DFT results

C dangling bond on a top-layer C_Si antisite back-bonded to three C atoms near the polar-face SiO2/4H-SiC interface (model 4), 0.9 Å into the 4H-SiC from interface 1, the Si face, (0001), of 4H-SiC against SiO2, total charge 0, reaction: C-Cl + H2O → C-OH + HCl by r2SCAN + harmonic transition-state theory (remark: one path at one site in one model; an end point may not be fully relaxed; only H's modes are counted, with one too many at the saddle; no tunnelling; not checked against measurements) => deuterium kinetic isotope effect (kH/kD) for the backward reaction at 125 °C 0.6, deuterium kinetic isotope effect (kH/kD) for the backward reaction at 400 °C 0.7
Ti (titanium) (P63/mmc), free-standing (10-10) nanofilm (thickness 1.27 nm), 10 atomic layers thick, outermost Ti layer on each side 0.85 Å from the subsurface layer before relaxation by DFT-r2SCAN (remark: this method missed its lab check on elements' work functions; magnetic here, unlike the bulk, perhaps spuriously) => work function Φ 4.12 eV
3C-SiC (F-43m), S on C's site, charge +1, 1 unpaired electron, no free-carrier scattering by PBEsol (partly with r2SCAN force constants) + T-matrix and Boltzmann transport (remark: the same calculation in r2SCAN missed its lab check on dopants that give free carriers; the defect's scattering is probably a little low; leaves out scattering by the defect's spin or reorientation; may not be converged in the phonon mesh) => κph (T = 300 K, n_def = 1 × 10¹⁷ cm⁻³) 482 W/m·K, lattice component of the thermal conductivity at 300 K with 1 × 10¹⁸ defects per cm³ 475 W/m·K, κ_lat(300 K) at a defect concentration of 1×10¹⁹ cm⁻³ 426 W/m·K, lattice thermal conductivity at 300 K for a defect concentration of 1 × 10²⁰ cm⁻³ 282 W/m·K, kL (300 K, defect conc. 1e21 cm⁻³) 142 W/m·K
CH2OH/Ir(211) with 1.6 EtCp nm⁻² preadsorbed, A = 1.82 nm² by optB88-vdW//rev-vdW-DF2 (remark: the same calculation in rev-vdW-DF2 missed its lab check on clean surfaces; an adsorbed state may be short-lived; the clean surface's cell may differ in width) => change in adsorption energy relative to the clean surface (positive = weaker binding) 0.18 eV
reaction Hf(N(CH3)2)4(g) + SiH4(g) → HfSi(s) + 4 CH3NCH2(g) + 4 H2(g) by rev-vdW-DF2 (remark: this method missed its lab check, putting depositions too far uphill) => electronic energy change of the reaction, ΔE 4.87 eV, free energy change of the reaction at 200 °C, 1 bar of each gas 0.36 eV, free energy change of the reaction at 300 °C, 1 bar of each gas -0.43 eV, free energy change of the reaction at 400 °C, 1 bar of each gas -1.22 eV
the reaction Mo((CH3)3CN)2(N(CH3)2)2(g) + 2 AlH3(N(CH3)3)(g) → Mo(s) + 2 AlH3(g) + 6 CH3NCH2(g) + 3 C2H6(g) by RPBE//rev-vdW-DF2 (remark: this method missed its lab check, putting depositions too far uphill) => electronic energy change of the reaction, ΔE 5.25 eV, free energy change of the reaction at 200 °C, 1 bar of each gas -1.67 eV, free energy change of the reaction at 300 °C, 1 bar of each gas -2.95 eV, free energy change of the reaction at 400 °C, 1 bar of each gas -4.21 eV
amorphous SiO2 with 4.1 OH per nm², band of the N-C stretch of CH3 bonded to N (mixed with the N-C stretch of CH2 bonded to C and N; one mode per cell) at the reacting site before the step O-H* + (O)2Hf(NEtMe)2* → (O)3Hf(NEtMe)* + HNEtMe (earlier: Hf(NEtMe)4 binds at O-H and loses NEtMe as HNEtMe, then the grafted group loses NEtMe as HNEtMe to another O-H), 1.5 nm² cell by DFT-PBEsol (remark: one small patch, and a learned potential made the glass) => d_avg of the bonds involved in the stretching mode 1.447 Å
amorphous ternary oxide containing indium and gallium in a mole ratio of 1 to 2, O atom (bonded to 1 In and 2 Ga; 3.28 Å from the defect) at an O vacancy holding one H (charge +1; as H on metal; the missing O was bonded to 1 In and 3 Ga; nearest metals Ga at 1.9 Å, Ga at 1.9 Å, Ga at 2.2 Å, In at 2.3 Å and Ga at 3.4 Å) by DFT-r2SCAN (remark: such values missed their lab check; a learned potential made the glass) => ¹⁷O NMR quadrupolar coupling parameter C_Q 5.28 MHz, electric field gradient asymmetry parameter 0.17
wurtzite aluminum nitride, nearest-neighbor Ge(Al)–Ge(Al) pair, charge -1, spin 1/2, about Cs symmetry, nucleus: Ge with 4 N at 1.88 to 2.01 Å, part of the defect and with the most spin by r2SCAN on HSE06 geometries (remark: this charge is never the stable one; the isotropic part lacks core polarization) => ⁷³Ge isotropic HF parameter a -611 MHz, anisotropic ⁷³Ge hyperfine coupling constant b (A∥ = a + 2b) -9.10 MHz
GaSb (gallium antimonide) (F-43m), constant hydrostatic P = 4 GPa, tension ∥ [100], other σij relaxed, σ and ε referenced to the state under P alone by DFT-r2SCAN => lateral strain normal to both the tensile axis and [010] at 15% elongation -4.0 %, lateral strain normal to both the tensile axis and [010] at 17.5% elongation -4.5 %, lateral strain normal to both the tensile axis and [010] at 20% elongation -5.0 %, lateral strain normal to both the tensile axis and [010] at 22.5% elongation -5.6 %, lateral strain normal to both the tensile axis and [010] at 25% elongation -6.2 %, lateral strain normal to both the tensile axis and [010] at 26.5% elongation -6.7 %
diamond-cubic germanium (Fd-3m), nearest-neighbor N(Ge)–C(Ge) pair, net magnetization 1 μB (q = -2), 0 μB (q = -3) by DFT-HSE06 (remark: it has rearranged away from the named sites; one charge is never the lowest (negative U); other motions may carry the capture; depends on the cell's size; such barriers missed their lab check, and real ones can be far lower) => Marcus barrier height for hole trapping at the defect with charge -3 0.65 eV
amorphous In-Ga oxide (In:Ga = 1:1), Ga atom (bonded to 6 O; 3.74 Å from the defect) at an O vacancy with one H 3.2 Å away (charge -1; as H on metal; the missing O was bonded to 3 In and 1 Ga; the metals nearest to the vacant site are Ga at 1.7 Å, In at 1.8 Å, In at 2.5 Å, Ga at 3.6 Å and Ga at 3.7 Å) by LAK on r2SCAN geometries (remark: such values missed their lab check; a learned potential made the glass; metals trap two of the electrons, and in HSE06 such forms are almost never as stable as charge +1) => C_Q (e²qQ/h) of ⁷¹Ga -14.7 MHz
near-interface As dangling bond back-bonded to three Ga atoms in HfO2/GaAs(110), 1.2 Å into the GaAs from interface 2, the lower (110) face of GaAs against HfO2, total charge 0, reaction: As• + HCl → As-Cl + H by r2SCAN+rVV10 (remark: one path at one site in one model; not checked against measurements) => reaction energy from isolated reactants to isolated products 1.79 eV
monoclinic zirconium dioxide, nearest-neighbor Ge(Zr)–Ge(Zr) pair, in the q = -2 charge state by DFT-r2SCAN (remark: such values missed their lab check) => O 1s initial-state CLS (binding-energy scale, perfect-crystal reference) of one atom at a distance of 4.4 Å from the defect centre -0.74 eV, O 1s initial-state CLS (binding-energy scale, perfect-crystal reference) of one atom at a distance of 4.9 Å from the defect centre -0.51 eV
Ge-substituted BAs (F-43m, As-site dopant fraction 3.12%, dopant concentration 1.1×10²¹ cm⁻³), periodic dopants in charge state q = 0, undoped lattice parameters from r2SCAN, w/o SOC by DFT-r2SCAN (remark: not checked against measurements) => depth of EF below the valence-band edge for rigid undoped-host bands with the same hole count 0.391 eV, Fermi-level density of states N(EF) for the same number of holes in rigid host bands 4.7e+21 per eV per cm³
Si3Ge (P-4m2) with N on 2.08% of the Ge sites (2.5×10²⁰ cm⁻³), ordered alloy, periodic array of neutral dopants, at the undoped r2SCAN lattice, site symmetry m, no spin-orbit coupling by TASK on r2SCAN geometries (remark: not checked against measurements; another form is close in energy, and other methods may prefer it) => ΔEV on doping (host-core aligned) -0.012 eV, band-unfolding weight of the VBM state 95 %, N character at the top of the valence band 0.5 %, spin splitting at the top of the valence band (E_minority − E_majority) -0.009 eV, energy shift of the bottom of the conduction band on doping, with the cores of the host atoms lined up -0.019 eV, spectral weight retained by the conduction band edge 73 %
C (Fd-3m), interstitial Li, neutral, 1 unpaired electron, 1e20 defects/cm³ by HSE06 (partly with r2SCAN force constants) + T-matrix and Boltzmann transport (remark: the same calculation in r2SCAN missed its lab check; leaves out scattering by the defect's spin or reorientation; from a small supercell, whose images affect the defect strongly) => average phonon-defect scattering rate at 4 THz due to force-constant changes only 0.10 ns⁻¹, average phonon-defect scattering rate at 6 THz due to force-constant changes only 0.56 ns⁻¹, average phonon-defect scattering rate at 8 THz due to force-constant changes only 2.0 ns⁻¹, average phonon-defect scattering rate at 12 THz due to force-constant changes only 14 ns⁻¹, average phonon-defect scattering rate at 16 THz due to force-constant changes only 64 ns⁻¹, average phonon-defect scattering rate at 24 THz due to force-constant changes only 82 ns⁻¹
bixbyite In2O3 (Ia-3), Mo on In's site next to a vacancy of In, charge +1, spin 1/2, on the In site with 6 O at a mean 2.18 Å and the In site with 6 O at a mean 2.19 Å, about C1 symmetry, nucleus: In with 6 O at 2.11 to 2.27 Å, 2.22 Å from the atom with the most spin by r2SCAN on HSE06 geometries (remark: this charge is never the stable one) => integrated spin magnetization in the atom's Voronoi volume -0.007 electrons
gas-phase proton-transfer reaction SiCl2(OCH3)2 + CH3OH → SiCl(OCH3)3 + HCl by ωB97X-D3(BJ) => Si-O bond length in the first product (bond formed by the reaction) 1.62 Å, Si–O Mayer bond order in the first product (new bond) 1.25, charge on Si in the first product from Hirshfeld population analysis 0.51 e, distance between the newly bonded H and Cl atoms in the second product 1.28 Å, Mayer bond order of the new H-Cl bond in the second product 0.99
reaction TiCpCl3* → TiCpCl2* + Cl* on Al-terminated Al3Ti(110) precovered with 17.1 H per nm², A = 1.4 nm² by harmonic transition-state theory on r2SCAN+rVV10//rev-vdW-DF2 (remark: the same calculation in rev-vdW-DF2 missed its lab check on clean surfaces' barriers; the layer rearranges into a higher form than its reference, and a lower one may exist; the search may have missed a lower arrangement of the layer; may be too fast, as any rise to the separated fragments isn't counted) => decadic logarithm of the forward rate coefficient in s⁻¹ at 200 °C 10.2, decadic logarithm of the forward rate coefficient in s⁻¹ at 300 °C 10.6, decadic logarithm of the forward rate coefficient in s⁻¹ at 400 °C 10.9
gas-phase formation of TiCl4 and SiCl3CH3 from Ti(CH3)Cl3 and SiCl4 via ligand exchange by PBE0-D3(BJ)//ωB97X-D3(BJ) (remark: not checked against measurements) => ΔrH(298 K) -88.3 kJ/mol
a Ga vacancy near the interface of pseudomorphic Al0.5Ga0.5N on GaN(0001), 4.1 Å into the Al0.5Ga0.5N from interface 1, the Ga face, (0001), of GaN against Al0.5Ga0.5N, at a site bonded to 4 N by DFT-r2SCAN (remark: one site in one model; the same calculation in HSE06 missed its lab check) => defect transition level (0/-1) above EV of GaN 0.90 eV, defect transition level (-1/-2) above EV of GaN 1.32 eV, defect transition level (-2/-3) above EV of GaN 1.65 eV
amorphous oxide with a metal composition of In:Ga:Zn = 1:1:4, O atom (bonded to 1 Ga and 3 Zn at 1.87 to 2.07 Å), undefected host, quenched structure no. 6 by LAK on r2SCAN geometries (remark: such values missed their lab check; a learned potential made the glass) => ¹⁷O NMR quadrupolar coupling parameter C_Q -2.53 MHz
amorphous SiO2 capacitor with TiN(001) electrodes and 1.7 excess O atoms per nm², Si atom (bonded to 2 O at 1.63 to 1.71 Å, 1 N at 1.76 Å and 1 Si at 2.56 Å; 1.4 Å from the defect's centre; 2.0 Å into the amorphous SiO2 from the electrode's outer plane) at an O vacancy (2.0 Å into the amorphous SiO2 from the electrode's outer plane) in a stack by DFT-r2SCAN (remark: one small model of the interface) => Si Bader charge (ground state) 2.34 e, core-hole-induced increase in on-site electron occupation for bands within about 1 eV of EF 0.06